* BiNbO4 [Pnna]: r²SCAN ρ 7.24 g cm⁻³, energy above the convex hull of competing phases -38 meV per atom, cohesive energy (E_coh) 5.65 eV/atom [expt.: BiNbO4 (phase not stated): density = 7.297 g/cm³ (from XRD lattice parameters)]
* In2BiSe [I41/amd, No. 141], (100) slab: r2SCAN+rVV10 surface energy per unit area 0.5 J m-2
* MnCo7 [Im-3m, No. 229]: r²SCAN rigidity modulus 108 GPa, modulus of elasticity 273 GPa
* monoclinic ZrO2 [P21/c]: r2SCAN, quasi-harmonic to first order mean linear thermal expansion coefficient at 300 K from r2SCAN 6.1 ppm/°C, mean αL (r²SCAN, 300–1000 K) 7.3 ppm/°C, mode-averaged Grüneisen parameter at 300 K calculated with the r²SCAN functional 1.26, constant-volume thermal pressure coefficient at 300 K from the r2SCAN functional 3.34 MPa/K, r2SCAN lattice thermal expansion coefficient (1/a)(da/dT) at 300 K 5.7 ppm/°C, linear thermal expansion coefficient along the b axis at 300 K (r2SCAN) 1.9 ppm/°C [expt.: linear thermal expansion coefficient = 8 10⁻⁶/K (monoclinic, 298 to 1353 K), linear thermal expansion coefficient = 8 10⁻⁶/K (monoclinic, approximate)]
* Sr2CuO2Se [P4/mmm, No. 123]: r²SCAN highest magnetic moment on any atom 0.49 μB, μ0M 0.00 T, FM stabilisation energy against the most favourable competing order -67 meV per magnetic atom
* Sr8Bi4O17 [Cm, No. 8]: r²SCAN volume per atom 16 Å^3/atom
* MgPt2Si2 [C2/m, No. 12], (11-2) slab: r²SCAN work function 4.3 eV
* MgSeO3 [Pnma, No. 62]: r2SCAN+rVV10 bulk modulus 99 GPa
* Sr2Mn(PO4)(P2O7) [P21/c, No. 14]: r2SCAN+U calculated VBM–CBM gap 1.5 eV
* ScAsTe [Pnma, No. 62]: a photovoltaic cell's simulation (drift-diffusion, with HSE06's gap and AMSET on r2SCAN's bands) monochromatic cell efficiency η at 520 nm 1.43 %, PV cell fill factor under monochromatic laser light at 520 nm 39 %, Isc per watt of incident laser power at 520 nm 419 mA/W, open-circuit photovoltage under laser excitation at 520 nm 0.09 V
* BaAuO2 [C2/m, No. 12]: HSE06 calculated VBM–CBM gap 2.7 eV
* Fe2NiB [Pnma]: r²SCAN rigidity modulus 89 GPa, modulus of elasticity 233 GPa